DFT results

r2SCAN+rVV10 predicts that a C atom (bonded to 3 C and P) of gaseous (tert-butyl)phosphine (PH2(tBu)) (isolated molecule) has a d_C-C of 1.53 angstrom and a bond length d(C-P) of 1.88 angstrom.
r2SCAN meta-GGA predicts that a Zn-on-Ga antisite (ZnGa) in IGZO (space group P2/m, #10) (cation-ordered cell, minimum-energy defect configuration for every charge state) (remark: not checked against measurements) has a V_rel (q = -1, EF = VBM) of 1.3 Å3, a relaxation volume ΔV_rel of the -1 charge state, Fermi energy at the conduction band edge of -1.9 Å3, a strain derivative of the defect formation energy, dE_f/dε, for biaxial tension in the (001) plane, q = -1, EF at the VBM of -79 meV/% and a dE^f/dε under [100] uniaxial tension, charge state -1, EF = EV of -8 meV/%.